DFT results

GGA-PBEsol predicts that the band of the bend of SiH bonded to three Si (mixed with the bend of H bonded to Ge and Si; 2 modes per cell) at the reacting site after the step GeH3* → GeH* + H2(g) (at two bonded surface atoms (Si-GeH3 and Si-H)) on Si(110) covered with hydrogen except at the reacting site (1.3 nm² supercell) (remark: not checked against measurements; the product may have lower forms) has an I<sub>IR</sub> per cell (E ⊥ surface) of 1.1 km/mol.

r²SCAN+rVV10 predicts that the band of the bend of OH bonded to Si (mixed with the rock of CH3 bonded to C; the highest in wavenumber of 3 such; one mode per cell) at the reacting site after the step O-H* + Mo(NtBu)2(NMe2)2 → O-Mo(NtBu)2(NMe2)* + HNMe2 on hydroxylated (101) face of α-cristobalite SiO<sub>2</sub> with 4.9 OH nm⁻² present as single silanols (1.6 nm² supercell) (remark: not checked against measurements; the product may have lower forms) has an I<sub>IR</sub> per cell (E ⊥ surface) of 28 km/mol.